DFT results

Formula & Space group & Case & experiment & Functional & n_BSE(589 nm) \\
\hline
tetragonal NaAlSe2 & I-42d, #122 & -1.6% uniaxial strain along [110] & - & HSE06+BSE & 2.441 \\
GaSiO3 & P-31m & +0.75% shear strain between [1-100] and [0001] & - & G0W0+BSE & 1.825 \\
pyrite-type SiO2 & - & - & SiO2 (quartz, P3121): refractive index 1.544 (optical frequencies) & HSE06+BSE & 1.898 \\
trigonal CaNa2Se2 & P-3m1, #164 & - & - & HSE06+BSE & 2.500 \\
LaY3Hf4O14 & R-3m & - & - & HSE06+BSE & 2.092 \\
tetragonal CsNaBr2 & P4/nmm, #129 & +1.5% biaxial strain in the (001) plane & - & HSE06+BSE & 1.824 \\
Y4In3GaO12 & P-1 & - & - & HSE06+BSE & 2.166 \\
triclinic Zn3P2O8 & P-1, #2 & -1.5% uniaxial strain along [010] & - & G0W0+BSE & 1.760 \\
triclinic Mg3ZnAl2P2N8 & P1, #1 & - & - & HSE06+BSE & 2.099 \\
trigonal Al6Se5S & P3m1, #156 & at 1 GPa & - & HSE06+BSE & 2.901 \\
orthorhombic PbH3Br & Cmc21, #36 & at 5 GPa & - & HSE06+BSE & 2.490 \\
cubic NaSrPbNbO6 & F-43m, #216 & - & - & HSE06+BSE & 2.288 \\